DFT (PBEsol) run on Cu2Sn2AsP2Sb (space group C2, no. 5) finished: enthalpy of formation = 0.02 eV atom⁻¹
BLYP run on LaY5N6 (space group C2/m, no. 12) (remark: doubtful: it includes the strain energy of another functional's geometry) finished: enthalpy of formation = -1.68 eV atom⁻¹
PET-OMAD-S (machine-learned potential) run on Ba8AuIn2 (space group C2/m, no. 12) finished: enthalpy of formation = -0.29 eV atom⁻¹
BEEF-vdW run on Hf5C4N (space group C2/m) (remark: doubtful: it includes the strain energy of another functional's geometry) finished: enthalpy of formation = -1.19 eV atom⁻¹
PET-OMat-S (machine-learned potential) run on Pt2NiAgAl6 (space group P3m1) finished: enthalpy of formation = -0.65 eV atom⁻¹
HSE06 hybrid DFT run on InMnF3 (space group C2/m, no. 12) (remark: not the ground state) finished: enthalpy of formation = -2.38 eV atom⁻¹
HSE06 hybrid DFT run on Ti2Cr2CuTe8 (space group Imm2, no. 44) finished: enthalpy of formation = -0.60 eV atom⁻¹
rev-vdW-DF2 run on AsP5 (space group Cm, no. 8), 2D form, thickness 1 layer finished: enthalpy of formation = 0.15 eV atom⁻¹
r2SCAN meta-GGA run on Cs2CuMnCl6 (space group I4/mmm, no. 139) finished: enthalpy of formation = -1.68 eV atom⁻¹
PET-OMat-S (machine-learned potential) run on Mo3CAs (space group Cmcm) finished: enthalpy of formation = -0.11 eV atom⁻¹
HSE06 hybrid DFT run on thallium gallium diselenide (TlGaSe2) (space group I4/mcm, no. 140) finished: enthalpy of formation = -0.66 eV atom⁻¹
DFT (PBEsol) run on VGeSb (space group P4/nmm) finished: enthalpy of formation = -0.24 eV atom⁻¹
DFT (PBEsol) run on Ti4Cu2O (space group Fd-3m, no. 227) finished: enthalpy of formation = -0.95 eV atom⁻¹
r²SCAN+D3(BJ) run on Mg2SeIBr (space group C2/m) finished: enthalpy of formation = -1.60 eV atom⁻¹
PET-OMAD-S (machine-learned potential) run on Ag4Hg2Sn2Se3STe4 (space group Cm, no. 8) finished: enthalpy of formation = -0.14 eV atom⁻¹
DFT-LDA run on NaAgCd2In2S6 (space group Pm, no. 6) (remark: doubtful: it includes the strain energy of another functional's geometry) finished: enthalpy of formation = -0.68 eV atom⁻¹